[RPBE ΔSCF on r²SCAN+rVV10 geometries] bare Ag(111), surface Ag atom (bonded to 9 Ag, and to Cl and Mo of the adsorbate; level with the adsorbate-free surface's top heavy atom) beside the adsorbed product of the step MoCl5 → MoCl4* + Cl*, coverage 0.87 per nm² (remark: its lab check passed, but had no case like this; may be in another magnetic state; the product may have lower forms): binding energy of the Ag 3d5/2 photoemission line (zero at the Fermi level, calibrated using one measured line) = 367.17 eV, E_B(Ag 3d5/2) − E_B(substrate Ag 3d5/2) = -1.14 eV